Computed values

With HSE06, we obtain for Cu_Mg in MgO (charge 0, spin 1/2, about D4h symmetry, nucleus: Mg with 6 O at 2.06 to 2.11 Å, 4.22 Å from the atom with the most spin, mean of 4 alike) a ²⁵Mg nuclear quadrupole coupling constant of -1.87 MHz, an EFG asymmetry parameter η of 0.14 and a Voronoi atomic spin population ρ of 0.001 electrons.